Calculated properties

single Ru adatom on the Co_0.75Pb_0.25 top layer of Co(0001) by RPBE (remark: the adatom is metastable, as it's lower once it enters or rearranges the surface; the added element's arrangement is assumed) → distance to the nearest Co atom (at its lowest site) 2.42 Å, height above the clean surface's outermost atom (at its lowest site) 0.63 Å, Bader charge (at its lowest site) -0.29 e, magnitude of its Hirshfeld spin moment (at its lowest site) 1.67 μB